Simulation summary

r2SCAN meta-GGA run on orthorhombic H4Mn4SnTi5 in No. 65 finished: net spin moment = 0.6 μ_B/atom
r2SCAN+rVV10 run on monoclinic Ag2Se5Ta2 in No. 14 (remark: the magnetic order is undecided) finished: net spin moment = 0.2 μ_B/atom